Simulation summary

tetragonal CaH4Rb2 (#139)
functional: DD-RSH-CAM with spin-orbit coupling
computed energy gap: 6.23 eV

tetragonal AgBiF4 (#123)
functional: r2SCAN+rVV10
computed energy gap: 2.30 eV